Compound; Space group; Case; Theory; Remark; Result
monoclinic AlNbO4; -; Ti atom occupying a Nb lattice site (Ti_Nb); r2SCAN with HSE06 band edges; further charges may be stable; "transition level above valence band (0/-1) 1.44 eV; transition level below conduction band (0/-1) 3.23 eV"
Na2Ba2UO2S4; P-1; S on the O site (S_O), Δμ at the growth limit of lowest defect ΔH_f; r2SCAN with HSE06 band edges; -; "formation energy with Fermi level at valence band top (charge +2) 0.17 eV; formation energy with Fermi level at valence band top (charge +1) 0.65 eV; formation energy with Fermi level at valence band top (charge 0) 1.16 eV"
Cs2IrF6; P-3m1; -; r²SCAN; -; "quadrupole coupling size (Ir) 871 MHz; highest NQR line (Ir) 436 MHz"
RbAu2F7; C2/c; 197Au nuclear gamma resonance (NGR) spectrum; r²SCAN; -; "quadrupole splitting (Au) -2.78 mm/s; field gradient Vzz (Au) -24.3 ×10²¹ V/m²; field gradient's asymmetry (Au) 0.70"
Ca3Mo2Si3O12; Ia-3d; temp. 300 K; r2SCAN+U; -; "median free path (heat carriers) 41 nm; median speed (heat carriers) 3.9 km/s; median lifetime (heat carriers) 8.6 ps"
Ga3AlSb4; P-43m; Si atom occupying an Al lattice site (Si_Al), Δμ at the growth limit of lowest defect ΔH_f; r2SCAN+rVV10 with HSE06 band edges; further charges may be stable; formation energy with Fermi level at valence band top (charge -1) 2.80 eV
PrCu3Fe4O12; Im-3; temp. 600 K; r2SCAN+U; -; four phonon percent of heat carrying phonons scattering 6
Rb2KPa3S8; R3m; -; HSE; -; theoretical band gap 0.3 eV